Calculated properties

Crystal & System & Theory & Remark & Core-level Zr 3d binding-energy shift (relative to the same atom without the defect) [eV] \\
\hline
amorphous Hf0.5Zr0.5O2 on amorphous SiO2 & Zr atom (bonded to 5 O at 1.94 to 2.25 Å and 1 Si at 2.88 Å; 2.0 Å from the defect's centre; 1.2 Å into the amorphous Hf0.5Zr0.5O2 from the interface) at an O vacancy (charge 0; 0.3 Å into the amorphous Hf0.5Zr0.5O2 from the interface) in a stack & HSE06 ΔSCF & atoms' shifts narrowly missed their lab check; one small model of the interface & -0.32 \\